Formula	Functional	Remark	Formation energy referenced to gas-phase CH4, H2O and H2 [eV]
CH2CHCO/Ru(0001)	RPBE//rev-vdW-DF2	the same calculation in rev-vdW-DF2 missed its lab check; some starts fell apart, so it may be short-lived	3.97